Computed values

[the study of a defect in HSE06 (with r2SCAN's lattice and size correction)] Bi₂O₈TiW (space group P222₁), Hᵢ: interstitial hydrogen's donor level below the conduction-band bottom, by HSE06 = 0.55 eV, defect's deepest level by HSE06, from the nearer band edge = 0.55 eV, formation energy of interstitial H⁺ at the valence-band top, from H2 gas, by HSE06 = -2.22 eV
[the study of a defect in HSE06 (with r2SCAN+rVV10's lattice and size correction)] CaO₆PdSn₂ (space group Cmmm), Hᵢ: interstitial hydrogen's donor level below the conduction-band bottom, by HSE06 = 0.38 eV, defect's deepest level by HSE06, from the nearer band edge = 0.38 eV, formation energy of interstitial H⁺ at the valence-band top, from H2 gas, by HSE06 = 0.76 eV